DFT results

Formula & Symmetry & System & Method & Remark & Effective mass of electrons [m₀] \\
\hline
ClF6K & R-3m & +0.8% biaxial strain in the (11-20) plane & DFT (r2SCAN) & doubtful: two programs disagree under PBEsol & 1.79 \\
K2TaNbO6 & Cm & +2% uniaxial strain along [001], other dimensions held & DFT (PBEsol) & - & 0.60 \\